Computed values

Q: What does r²SCAN + SOC give for orthorhombic Hg₃CdTe₄ (Pmn2₁, No. 31) (remark: The undoped crystal's own electrons and holes change the coefficient by 10 μV/K or more up to 10¹⁹ per cm³ at 300 K, up to 10¹⁹ at 600 K and up to 10²⁰ at 900 K, and the second set's often at heavier doping and lower temperature too. Those values, of which some even have their sign reversed, hang on the gap, and on giving electrons and holes the same relaxation time. r2SCAN can close a real gap)?
A: The intrinsic conductivity per unit relaxation time (σ/τ) at T = 300 K is 0.49 ×10¹⁸ per Ω m s, the intrinsic conductivity per unit relaxation time (σ/τ) at T = 600 K is 1.3 ×10¹⁸ per Ω m s and the intrinsic conductivity per unit relaxation time (σ/τ) at T = 900 K is 2.4 ×10¹⁸ per Ω m s.

Task: estimate the r²SCAN result for monoclinic TiV₂Se₄ (C2/m, No. 12) (for T = 300 K).
Answer: κL ∥ a (within one 100 nm grain) 3.4 W/m-K, grain-interior phonon thermal conductivity parallel to b at 100 nm grain size 4.9 W/m-K and c-axis lattice thermal conductivity of a single 100 nm grain 3.0 W/m-K

Task: estimate the r²SCAN + SOC result for monoclinic Ba₃Ag₂Te₄ (C2/m, No. 12).
Answer: intrinsic conductivity per unit relaxation time (σ/τ) at T = 900 K 0.00058 ×10¹⁸ per Ω m s

Task: estimate the PBEsol + SOC result for rock-salt PaAs.
Answer: critical temperature for superconductivity with Coulomb parameter μ* = 0.10 0.00 K and critical temperature for superconductivity with Coulomb parameter μ* = 0.16 0.00 K